Calculated properties

- surface step Al(CH3CH(CH2)CH3)I* → AlI* + CH3CH(CH2)CH3* on ZrAl3(110) (D023 structure, Al-terminated): harmonic transition-state theory on rev-vdW-DF2 (remark: this method missed its lab check on barriers) log10 of the forward rate constant in s⁻¹ at 200 °C 7.1, log10 of the forward rate constant in s⁻¹ at 300 °C 8.0, log10 of the forward rate constant in s⁻¹ at 400 °C 8.6, log₁₀(k_−1/s⁻¹), reverse step, per site with θ = 1 for each reacting adsorbate, T = 300 °C 11.8
- the reaction BH3* → BH2* + H* on Ru(0001) precovered with 23.6 B per nm², 1.02 nm² cell: harmonic transition-state theory on rev-vdW-DF2 (remark: this method missed its lab check on clean surfaces' barriers; the surface itself rearranges; the layer rearranges into a lower form than its reference; the layer has a lower arrangement that the search missed; the saddle has no imaginary mode on a rigid slab; counts from the reactant's rearranged layer; the top may be too high, as its layer is in a higher form than the reactant's; the search may have missed a lower arrangement of the layer) log10 of the forward rate constant in s⁻¹ at 200 °C 9.5, log10 of the forward rate constant in s⁻¹ at 300 °C 10.1, log10 of the forward rate constant in s⁻¹ at 400 °C 10.5